At the r²SCAN level, Sc4Pd4Pt5 (I4/m) shows a ρλ figure of merit along the worst transport axis of 21.8 ×10⁻¹⁶ Ω m².